Ba3Sb4 in Fdd2, (130) surface, ending in Sb over Sb and 3 Ba, from the bulk band edges by r2SCAN+rVV10 → electron affinity (EA) 3.3 eV
triclinic CuB₂S₄O₁₆ in P1̄, (1̄11) surface, top layer 2 O, then B, from the bulk band edges by DFT-r2SCAN → E<sub>vac</sub> − E<sub>VBM</sub> 8.2 eV
(010)-oriented orthorhombic intermetallic TiBi<sub>2</sub> surface in Fddd, a half layer of Ti<sub>2</sub>Bi<sub>2</sub> termination above Bi by DFT-r2SCAN → mean tensile surface stress (τ<sub>11</sub> + τ<sub>22</sub>)/2 1.6 N/m
Al3BC3 in P63cm, C vacancy, site 6c at 0.33 0 0.02 by r2SCAN with HSE06 band edges (remark: further charges may be stable) → unpaired-spin count for q = +2 0.00, unpaired-spin count for q = +1 1, unpaired-spin count for q = 0 0.00, unpaired-spin count for q = -1 1
rock-salt BaTe in Fm-3m, interstitial H by DFT-HSE06 → ε(+1/-1) − E<sub>v</sub> 1.29 eV, E<sub>c</sub> − ε(+1/-1) 1.01 eV
(101)-oriented triclinic Te<sub>3</sub>SeO<sub>8</sub> surface in P-1, Te termination above O, from the bulk band edges by r2SCAN+rVV10 → E<sub>vac</sub> − E<sub>VBM</sub> 6.1 eV
B3 AlP, point defect Tm<sub>Al</sub>, in the growth environment that most promotes this defect by r2SCAN with HSE06 band edges (remark: further charges may be stable) → defect formation energy E^f for a mid-gap Fermi level 2.10 eV
orthorhombic MgSiAsP in I2<sub>1</sub>2<sub>1</sub>2<sub>1</sub>, point defect C<sub>P</sub>, in the growth environment that most promotes this defect by r2SCAN with HSE06 band edges → defect formation energy E^f for a mid-gap Fermi level 2.29 eV
monoclinic strontium bismuth oxide SrBi<sub>2</sub>O<sub>4</sub> in C2/m, point defect Sn<sub>Bi</sub>, 4i site at (0.42, 0, 0.73), under the growth conditions most favorable for the defect by r2SCAN+rVV10 with HSE06 band edges → defect formation energy E^f for a mid-gap Fermi level 1.52 eV
trigonal MoSeS in P-3m1, point defect Tm<sub>Mo</sub>, in the growth environment that most promotes this defect by r2SCAN+rVV10 with HSE06 band edges (remark: further charges may be stable) → energy of formation for net charge +1 with the electron chemical potential at the VBM 4.04 eV, energy of formation for net charge 0 with the electron chemical potential at the VBM 3.54 eV, energy of formation for net charge -1 with the electron chemical potential at the VBM 3.79 eV
(010)-oriented orthorhombic intermetallic La<sub>2</sub>PtCu surface in Pmc2<sub>1</sub>, LaCu termination above LaPt by DFT-r2SCAN → change in distance of the outermost La atoms from the slab midplane on relaxation 0.00 Å, change in distance of the outermost Cu atoms from the slab midplane on relaxation -0.36 Å
(10-10)-oriented hexagonal manganese indium oxide MnInO<sub>3</sub> surface in P6<sub>3</sub>/mmc, MnO<sub>2</sub> termination above In<sub>2</sub>O<sub>2</sub>, from the bulk band edges by r2SCAN+U → electron affinity (EA) 4.1 eV